Computed values

When GaPt2La2 (C2/c, #15) is calculated with DFT (r2SCAN), the Pt–Ga nearest-neighbor distance is 2.68 Å and the La–Pt nearest-neighbor distance is 3.04 Å.
We ran DFT (r2SCAN) on W2CuSmO8 (P-1, #2) and found that its elastic modulus c44 is 47.7 GPa, its elastic modulus c55 is 44.1 GPa, its elastic modulus c66 is 41.6 GPa, its elastic modulus c14 is 10.0 GPa, its elastic modulus c15 is 18.1 GPa and its elastic modulus c16 is 17.0 GPa.